Q: What does PBE give for α-Ag3VO4?
A: The E_form is -1.14 eV/atom.

Q: What does PBE give for GaIn2BP4 (Pm)?
A: The lattice parameter along the a axis is 6.472 Å, the lattice parameter b is 3.861 Å, the lattice constant c is 6.717 Å, the density is 4.295 g/cm³, the mean nearest-neighbour (NN) spacing is 2.239 Å and the β (conventional cell) is 90.11 °.